Simulation summary

- Fe5AlB4 [Pmmm], (121) surface: r2SCAN meta-GGA surface formation energy 2.52 J m⁻²